Computed values

At the r2SCAN+rVV10 level, La2Sn in I4/mmm, tetragonal shows a G of 29 GPa and a tensile modulus of 72 GPa. According to r2SCAN+rVV10, Bi2S in P-3m1, trigonal has a G of 17 GPa and a tensile modulus of 45 GPa. According to r2SCAN+rVV10, Sn(CN2)2 in Pbcn has a G of 21 GPa and a tensile modulus of 55 GPa. At the r²SCAN level, HfPdGe in F-43m, cubic shows a G of 60 GPa and a tensile modulus of 159 GPa. At the r2SCAN+U level, Sr16Co7PdMo8O48 in P1, triclinic shows a G of 64 GPa and a tensile modulus of 169 GPa. According to r²SCAN, CeZr2N4 in Pnma, orthorhombic has a G of 94 GPa and a tensile modulus of 241 GPa. At the r2SCAN+rVV10 level, Ba2In5As5 in Pnma, orthorhombic shows a G of 28 GPa and a tensile modulus of 71 GPa. At the r2SCAN+rVV10 level, Nb3W2Si3C in C2/m, monoclinic shows a G of 127 GPa and a tensile modulus of 324 GPa.